First-principles data

r2SCAN+rVV10//rev-vdW-DF2 predicts that the loss of one H atom from adsorbed CH3C(CH3)OH to the Co(0001) surface, leaving CH3C(CH2)OH* and H* (remark: the same calculation in rev-vdW-DF2 missed its lab check) has an activation energy from the adsorbed reactant of 0.37 eV.